* α-cristobalite SiO2(101) surface with 2.4 OSi(CH3)3 and 2.4 OH groups per nm², C atom (in a molecule with no bond to the surface; bonded to H and 2 C; one of 3 alike) of intact adsorbed pyridine, 0.61 nm⁻² coverage: HSE06 ΔSCF on r2SCAN+rVV10 geometries (remark: not checked against measurements; one of several forms of this termination) core-level C 1s binding-energy shift (relative to C bonded to H and 2 C in gaseous pyridine, 1.39 and 1.39 Å from its heavy neighbours) -0.23 eV